Calculated properties

PET-OMATPES, in a cluster expansion on structures that the potential relaxed and DFT didn't run on orthorhombic NiCuZn in Pmm2, pair: Cu Ni (remark: not scaled to DFT) finished: energy of ordering from an MLFF-trained cluster expansion scaled to density functional theory = 30 meV atom⁻¹